Simulation summary

compound & symmetry & system & functional & remark & result \\
\hline
the gas-phase ion-pair formation e⁻ + WCl(OH) → WCl⁺ + OH⁻ + e⁻ & - & - & r²SCAN-D4//ωB97X-D3(BJ) & not checked against measurements; a ground state's spin is unsure & thermochemical threshold Eth(0 K) 11.01 eV \\
h-boron nitride & P63/mmc & aluminum in an interstitial position & G0W0@r²SCAN + r²SCAN+rVV10 relaxation energies & a lower state may be missing; the host's gap may be too narrow; not converged with the cell's size; not checked against measurements & (0/+) level relative to the valence band maximum 4.46 eV; (−/0) level relative to the valence band maximum 4.97 eV \\
pristine (001) facet of C54-type TiSi2 & - & Cl atom (bonded to Si; Cl-Si 2.09 Å) of intact adsorbed Si2Cl6, adsorbed at an areal density of 0.64/nm² & r²SCAN ΔSCF on r²SCAN+rVV10 geometries & not checked against measurements; the thin slab distorts; the surface is metastable, as it has a lower form; partly dissociated, with a bond stretched by over 18%; at best metastable, as a reacted form is lower; a bond of the surface opens & Cl 2p3/2 core-level shift (CLS) from Cl bound to Si in gas-phase Si2Cl6 after conversion to the vacuum scale by adding the adsorbate-free surface's work function -3.58 eV; Cl 2p3/2 CLS in the initial-state approximation, relative to Cl bonded to Si in gas-phase Si2Cl6, after addition of the adsorbate-free slab's work function -1.35 eV; core-hole screening part of the Cl 2p3/2 CLS relative to Cl bonded to Si in an isolated Si2Cl6 molecule, with the pre-adsorption surface work function added to the binding energy -2.23 eV \\
melt-quenched amorphous InGaZnO4 (quench rate 270 K/ps) & - & O atom (bonded to 1 In and 2 Ga; 2.35 Å from the defect) at an O vacancy (charge 0; the missing O was bonded to 1 In, 2 Ga and 1 Zn; nearest metals Ga at 1.5 Å, Zn at 1.7 Å, Ga at 2.4 Å, In at 2.5 Å and In at 3.5 Å) & DFT-r2SCAN & not checked against measurements; a learned potential made the glass; with the core hole its sign may differ & initial-state O 1s core-level shift (CLS) from the mean O binding energy in the defect-free film 0.05 eV; O 1s binding energy shift in the initial-state approximation, relative to the same atom without the defect 0.02 eV \\